{"compound": "rhombohedral BaAl2O(BO3)2", "space_group": "R32", "system": "(10-14) slab, outermost layer AlO, subsurface O", "method": "r2SCAN", "calculated E_g,surf [eV]": 4.35}
{"compound": "beta-SeO2", "system": "(100) slab, outermost layer half a plane of SeO, subsurface O", "method": "r²SCAN+rVV10", "calculated E_g,surf [eV]": 4.15}
{"compound": "monoclinic SnGe2O6", "space_group": "C2/c", "system": "(11-1) slab, outermost layer O, subsurface Ge", "method": "r2SCAN", "calculated E_g,surf [eV]": 2.21}
{"compound": "monoclinic BiScO3", "space_group": "C2/c", "system": "(111) slab, outermost layer half a plane of O, subsurface Bi", "method": "r2SCAN", "calculated E_g,surf [eV]": 3.23}
{"compound": "SrC2-II", "space_group": "C2/c", "system": "(11-1) surface, ending in Sr over C", "method": "r2SCAN", "calculated E_g,surf [eV]": 2.53}
{"compound": "monoclinic PdSe2", "system": "(110) slab, outermost layer half a plane of Pd, subsurface Se", "method": "r2SCAN", "calculated E_g,surf [eV]": 0.14}
{"compound": "monoclinic ordered CdSiAs0.5P1.5", "space_group": "C2", "system": "(100) slab, outermost layer half a plane of P, subsurface CdSi", "method": "r2SCAN", "calculated E_g,surf [eV]": 0.90}
{"compound": "monoclinic Ag5BiO4", "space_group": "P21/c", "system": "(10-1) slab, outermost layer half a plane of Ag, subsurface O, O, Ag2Bi, Ag2O4, Ag2Bi, O, O, 4 Ag and O", "method": "r2SCAN", "calculated E_g,surf [eV]": 0.91}